Calculated properties

Compound & Symmetry & Method & net spin moment [Bohr magnetons per atom] \\
\hline
triclinic C$_{28}$H$_{22}$Cl$_2$CuN$_6$O$_2$S$_2$ & P$\bar{1}$, #2 & r2SCAN+rVV10 & 0.02 \\
orthorhombic Sr$_2$AuF$_6$ & Cmce, #64 & r2SCAN meta-GGA & 0.00 \\
tetragonal Ti$_5$Nb$_2$Co$_2$Zn & P4/mbm, #127 & r2SCAN meta-GGA & 0.00 \\
monoclinic CuCr(NH$_3$)$_4$O$_4$ & C2/c, #15 & r2SCAN+rVV10 & 0.00 \\
monoclinic KMnNpTe$_3$ & P2$_1$/m, #11 & r2SCAN+rVV10 & 0.00 \\
Y11Fe4In9 & Cmmm & r2SCAN meta-GGA & 0.00 \\
monoclinic K$_3$Tl$_2$NpS$_6$ & C2/m, #12 & r2SCAN+rVV10 & 0.00 \\
tetragonal Nb$_5$MnRu$_{10}$B$_4$ & P4/m, #83 & r2SCAN meta-GGA & 0.15 \\
cubic TaFe$_4$Au & F$\bar{4}$3m, #216 & r2SCAN meta-GGA & 1.50 \\
monoclinic SrCuAs$_2$O$_7$ & P2$_1$/c, #14 & r2SCAN meta-GGA & 0.00 \\
tetragonal Pd$_4$Pt$_5$Cu & P4/mmm, #123 & r2SCAN meta-GGA & 0.23 \\
trigonal Cs$_2$NaCrI$_6$ & P$\bar{3}$m1, #164 & r2SCAN+U+rVV10 & 0.00 \\
monoclinic VGa & P2$_1$/m, #11 & r2SCAN meta-GGA & 0.00 \\
trigonal KAgPuCl$_6$ & P$\bar{3}$1c, #163 & r2SCAN+U & 0.44 \\
CaInCr2O8 & I-4m2 & r2SCAN+U & 0.00 \\
orthorhombic Sr$_2$FeScO$_5$ & Cmc2$_1$, #36 & r2SCAN+U & 0.00 \\
monoclinic AmSbO$_4$ & P2$_1$/c, #14 & r2SCAN meta-GGA & 0.00 \\
monoclinic AgCu$_2$SnF$_8$ & C2/m, #12 & r2SCAN+U & 0.08 \\
rhombohedral MnTeS & R$\bar{3}$m, #166 & r2SCAN+rVV10 & 0.00 \\
tetragonal ZrTiSn & P4/nmm, #129 & r2SCAN meta-GGA & 0.35 \\
Pb2RuF8 & C2/m & r2SCAN meta-GGA & 0.00 \\
Rb3CeNp3S8 & R-3m & r2SCAN+rVV10 & 0.80 \\
monoclinic Ta$_2$V$_3$Mo$_6$ & C2/m, #12 & r2SCAN meta-GGA & 0.00 \\
cubic Li$_6$CrH$_8$ & Fm$\bar{3}$m, #225 & r2SCAN meta-GGA & 0.27 \\